Computed values

ωB97M-V/SMD//B3LYP-D4 with no outer waters run on aqueous [RuO4]⁻, tetrahedral, doublet finished: Wiberg bond index for Ru–O(oxido) = 1.24